Calculated properties

Q: What does r2SCAN give for an O atom (bonded to 2 Ga and 1 Zn; 2.58 Å from the defect) at an O vacancy (charge +2; the missing O was bonded to 2 In and 1 Ga; nearest metals Ga at 1.9 Å, In at 2.4 Å, In at 2.6 Å, Ga at 3.5 Å and Ga at 3.5 Å) in amorphous InGaZnO4 (cooled at 270 K/ps) (remark: not checked against measurements; a learned potential made the glass; without the cell's charged background, about 0.2 eV higher per unit of positive charge; with the core hole its sign may differ)?
A: The initial-state O 1s core-level shift (CLS) from the mean O binding energy in the defect-free film is 0.27 eV and the O 1s BE shift (initial state only, same atom, defective minus pristine) is 0.15 eV.